Simulation summary

Formula, Symmetry, Case, Theory, Remark, Result
diamond cubic Si, Fd-3m, "interstitial Y, net spin 0 μB at charge +3 and 1 μB at charge +2", HISS, -, mass-weighted displacement ΔQ between the charge states (+3/+2) 0.79 amu^½ Å; largest displacement of an atom between the charge states (+3/+2) 0.04 Å
amorphous TiO2 with 4.1 OH/nm², -, "reaction O-H* + Ti(NMe2)4 → O-Ti(NMe2)3* + HNMe2 (Ti(NMe2)4 = tetrakis(dimethylamido)titanium) at a full inhibitor layer of aniline (bound by aniline + OH* → C6H6N* + H2O; 2.7 per nm²), surface cell area 1.46 nm², p = 10 Pa", transition-state theory on HSE06-D3(BJ)//r²SCAN+rVV10, "not checked against measurements; a surface atom is drawn up, over an unknown barrier; one patch of a glass that a learned potential made; the top may be a constrained point on the way into the layer; with estimated vibrations", log10 of the reverse rate constant in s⁻¹ (250 °C) 4.4
HfF4(100), -, "ligand transfer F* + Hacac → acac* + HF, which hands acac to a top Hf atom (originally bonded to 6 F), 1.52 nm² cell", r²SCAN+rVV10, -, Bader charge of the reacting Hf atom at the transition state 2.92 e; Bader charge of the reacting F atom at the transition state -0.72 e; Bader charge of the reacting H atom at the transition state 0.69 e
Sc9Ni5Ge8, Immm, axes a < b < c, r2SCAN, -, lattice constant a 3.923 Å; lattice constant b 8.990 Å; lattice constant c 21.046 Å
rhombohedral germanium(II) telluride, -, "Br_{Te}, each chemical potential set to the energy per atom of the pure element", r²SCAN+rVV10 with HSE06 band edges, not checked against measurements, formation energy with Fermi level in mid gap 0.19 eV; most stable charge with Fermi level in mid gap 1 e
amorphous Ga-Zn mixed oxide with a molar Ga-to-Zn ratio of 1:1, -, "Ga atom (bonded to 4 O; 3.07 Å from the defect) at an O vacancy holding one H (charge +1; as H on metal; the missing O was bonded to 2 Ga and 2 Zn; nearest metals Zn at 1.6 Å, Zn at 1.9 Å, Ga at 3.1 Å, Zn at 3.1 Å and Ga at 3.2 Å)", r2SCAN, "not checked against measurements; a learned potential made the glass; includes a lasting rearrangement of the glass; without the cell's charged background, about 0.2 eV higher per unit of positive charge; with the core hole its sign may differ", initial-state Ga 1s binding-energy shift (relative to its element's mean in the defect-free film) 0.27 eV; initial-state Ga 1s binding-energy shift (relative to the same atom without the defect) 0.26 eV
oxygen loss from adsorbed CO2 (CO2* → CO* + O*) on the Ni/Si-terminated NiSi(010) slab with bulk axes b < a < c, -, -, optB88-vdW//rev-vdW-DF2, not checked against measurements, reaction energy (each species adsorbed separately) -0.74 eV
gas-phase dissociative ionization e⁻ + Ru(EtCp)Me → Ru(EtCp) + CH3⁺ + 2 e⁻, -, -, B2GP-PLYP-D3(BJ)//ωB97X-D3(BJ), not checked against measurements, thermochemical threshold energy at 0 K 12.80 eV